DFT results

| formula | symmetry | case | theory | surface energy γ [J/m^2] | observed |
|---|---|---|---|---|---|
| Mo | Im-3m | (110) surface, 13.4 Å film | PET-OMAD-S (machine-learned potential) | 2.99 | Mo (bcc, Im-3m): mean surface energy 2.2 J/m² |
| Ti4VCN4(001) slab | Immm, No. 71 | film thickness 14.9 Å | GGA-PBEsol | 3.00 | - |